compound	symmetry	case	functional	remark	result
4H-SiC	-	strontium replacing silicon, 4H, Si(k) site, q = -2, defect concentration 1×10²⁰ cm⁻³, free-carrier scattering neglected, directionally averaged	PBEsol (partly with r2SCAN force constants) + T-matrix and Boltzmann transport	the same calculation in r2SCAN missed its lab check on dopants that give free carriers; the defect's scattering is probably a little low; may not be converged in the phonon mesh; from a small supercell, whose images affect the defect strongly	lattice thermal conductivity at 300 K (free paths limited by boundaries to 20 nm) 23.7 W/(m K); lattice thermal conductivity at 300 K (free paths limited by boundaries to 100 nm) 48.8 W/(m K); lattice thermal conductivity at 300 K (free paths limited by boundaries to 1000 nm) 75.8 W/(m K)
ZnInGaO4	R3m	lithium replacing gallium, ordered structure, charge state -2, phonon-carrier scattering neglected, directionally averaged	PBEsol (partly with r2SCAN force constants) + T-matrix and Boltzmann transport	the same calculation in r2SCAN missed its lab check on dopants that give free carriers; the defect's scattering is probably a little low; the real, disordered material conducts heat much less well	lattice thermal conductivity at 300 K (1e17 defects/cm³) 23.2 W/(m K); lattice thermal conductivity at 300 K (1e18 defects/cm³) 23.2 W/(m K); lattice thermal conductivity at 300 K (1e19 defects/cm³) 22.7 W/(m K); lattice thermal conductivity at 300 K (1e20 defects/cm³) 19.9 W/(m K); lattice thermal conductivity at 300 K (1e21 defects/cm³) 12.3 W/(m K)